Q: What does DFT (r2SCAN) give for an O atom (bonded to 3 In and 1 Zn; 3.39 Å from the defect) at interstitial H (charge +1; as a hydroxyl; nearest metals In at 2.8 Å, In at 2.8 Å, Ga at 2.8 Å, In at 2.9 Å and Ga at 2.9 Å) in amorphous InGaZnO4 of low density (4.75 g/cm³) (remark: such values missed their lab check; a learned potential made the glass; the sign means little, as η is near 1)?
A: The C_Q (e²qQ/h) of ¹⁷O is 1.66 MHz and the EFG asymmetry parameter η is 0.94.